| compound | system | method | remark | result |
|---|---|---|---|---|
| amorphous InGaZnO4 of low density (5.24 g/cm³) | O atom (bonded to 1 In and 3 Zn; 3.11 Å from the defect) at an O vacancy holding one H (charge -1; as H on metal; the missing O was bonded to 2 In and 2 Zn; nearest metals Zn at 2.1 Å, In at 2.2 Å, In at 2.3 Å, Zn at 2.3 Å and Ga at 3.4 Å) | LAK on r2SCAN geometries | such values missed their lab check; a learned potential made the glass; it may ionize in a larger cell; metals trap two of the electrons, and in HSE06 such forms are almost never as stable as charge +1 | quadrupole coupling C_Q of ¹⁷O 1.97 MHz |
| amorphous InGaZnO_x (In/Ga/Zn molar ratio 2/1/1) | O atom (bonded to 3 In; 3.13 Å from the defect) at an O vacancy holding one H (charge +1; as H on metal; the missing O was bonded to 1 In and 2 Ga; nearest metals In at 1.9 Å, Ga at 2.4 Å, Ga at 2.7 Å, Zn at 3.2 Å and Zn at 3.3 Å) | HSE06 on r2SCAN geometries | such values missed their lab check; a learned potential made the glass | quadrupole coupling C_Q of ¹⁷O -5.23 MHz |
| amorphous InGaZnO_x (In/Ga/Zn molar ratio 2/1/2) | O atom (bonded to 2 In and 2 Zn; 2.70 Å from the defect) at interstitial H (charge -1; as a hydroxyl; nearest metals Ga at 2.4 Å, Zn at 2.4 Å, Zn at 2.6 Å, Zn at 2.7 Å and Zn at 2.9 Å) | r2SCAN meta-GGA | such values missed their lab check; a learned potential made the glass; metals trap two of the electrons, and in HSE06 such forms are almost never as stable as charge +1; includes a lasting rearrangement of the glass | quadrupole coupling C_Q of ¹⁷O 1.93 MHz; field-gradient asymmetry η 0.52 |
| amorphous InGaZnO_x (In/Ga/Zn molar ratio 5/1/6) | O atom (bonded to 2 In, 1 Ga and 1 Zn; 3.78 Å from the defect) at interstitial H (charge -1; as a hydroxyl; nearest metals Zn at 2.4 Å, Zn at 2.5 Å, In at 2.6 Å, In at 2.6 Å and In at 3.1 Å) | LAK on r2SCAN geometries | such values missed their lab check; a learned potential made the glass; it may ionize in a larger cell; metals trap two of the electrons, and in HSE06 such forms are almost never as stable as charge +1; includes a lasting rearrangement of the glass | quadrupole coupling C_Q of ¹⁷O 3.58 MHz |
| amorphous InGaZnO_x (In/Ga/Zn molar ratio 4/2/3) | O atom (bonded to 1 In, 1 Ga and 2 Zn; 2.71 Å from the defect) at an O vacancy holding two H (charge 0; as two H on metals; the missing O was bonded to 2 In and 2 Ga; nearest metals Ga at 1.7 Å, Ga at 2.2 Å, In at 2.4 Å, In at 2.4 Å and Zn at 3.6 Å) | r2SCAN meta-GGA | such values missed their lab check; a learned potential made the glass | quadrupole coupling C_Q of ¹⁷O -1.77 MHz; field-gradient asymmetry η 0.58 |
| amorphous In-Ga oxide (In:Ga = 1:1) | O atom (bonded to 1 In and 2 Ga; 3.63 Å from the defect) at interstitial H (charge -1; as H on metal; nearest metals In at 1.7 Å, In at 2.0 Å, Ga at 3.2 Å, Ga at 3.5 Å and In at 3.5 Å) | r2SCAN meta-GGA | such values missed their lab check; a learned potential made the glass; usually not the lowest form at this charge; includes a lasting rearrangement of the glass | quadrupole coupling C_Q of ¹⁷O 4.87 MHz; field-gradient asymmetry η 0.71 |
| amorphous InGaZnO_x (In/Ga/Zn molar ratio 5/1/3) | O atom (bonded to 4 In at 2.15 to 2.39 Å), defect-free, melt-quenched sample 4 | HSE06 on r2SCAN geometries | such values missed their lab check; a learned potential made the glass; the sign means little, as η is near 1 | quadrupole coupling C_Q of ¹⁷O -2.80 MHz |
| amorphous InGaZnO_x (In/Ga/Zn molar ratio 3/2/1) | O atom (bonded to 2 Ga and 2 Zn at 1.83 to 2.16 Å), defect-free, melt-quenched sample 1 | r2SCAN with semicore states | such values missed their lab check; a learned potential made the glass | quadrupole coupling C_Q of ¹⁷O -3.13 MHz |
| amorphous InGaZnO_x (In/Ga/Zn molar ratio 10/1/1) | O atom (bonded to 4 In at 2.17 to 2.36 Å), defect-free, melt-quenched sample 4 | r2SCAN with semicore states | such values missed their lab check; a learned potential made the glass | quadrupole coupling C_Q of ¹⁷O 2.45 MHz |
| amorphous InGaZnO_x (In/Ga/Zn molar ratio 4/1/1) | O atom (bonded to 1 In and 2 Zn; to 2 In and 1 Zn without the defect; 2.90 Å from the defect) at an O vacancy holding two H (charge 0; as two H on metals; the missing O was bonded to 3 In and 1 Zn; nearest metals In at 2.1 Å, In at 2.1 Å, In at 2.1 Å, In at 3.3 Å and In at 3.8 Å) | LAK on r2SCAN geometries | such values missed their lab check; a learned potential made the glass; includes a lasting rearrangement of the glass | quadrupole coupling C_Q of ¹⁷O 2.37 MHz |
| amorphous InGaZnO_x (In/Ga/Zn molar ratio 2/3/1) | O atom (bonded to 1 In and 2 Ga; to 3 Ga without the defect; 3.26 Å from the defect) at interstitial H (charge -1; as a hydroxyl; nearest metals Zn at 2.5 Å, Ga at 2.5 Å, Ga at 2.6 Å, Ga at 2.8 Å and Ga at 3.2 Å) | HSE06 on r2SCAN geometries | such values missed their lab check; a learned potential made the glass; metals trap two of the electrons, and in HSE06 such forms are almost never as stable as charge +1 | quadrupole coupling C_Q of ¹⁷O 5.19 MHz |
| amorphous In-Ga-Zn oxide (In:Ga:Zn = 1:3:6) | O atom (bonded to 1 Ga and 2 Zn; 3.43 Å from the defect) at an O vacancy (charge +2; the missing O was bonded to 1 Ga and 3 Zn; nearest metals Zn at 2.1 Å, Zn at 2.4 Å, Ga at 2.5 Å, Ga at 2.9 Å and Zn at 3.2 Å) | r2SCAN meta-GGA | such values missed their lab check; a learned potential made the glass; the structure isn't a minimum in HSE06; includes a lasting rearrangement of the glass | quadrupole coupling C_Q of ¹⁷O 3.75 MHz; field-gradient asymmetry η 0.76 |